Q: What does HISS give for O vacancy in the vicinity of the a-SiO2/a-Al2O3 interface (d_int = 0.5 Å (in a-Al2O3, from interface #2)) (remark: one site in one model; shallow levels aren't counted; includes a wider rearrangement of the stack; a lower structure may be missing)?
A: The stable charge state q at E_F = E_V (amorphous Al2O3) is 2 e.